Calculated properties

We ran r²SCAN on AuBe (P2_13, cubic) and found that its ΔHf is -0.1 eV/atom.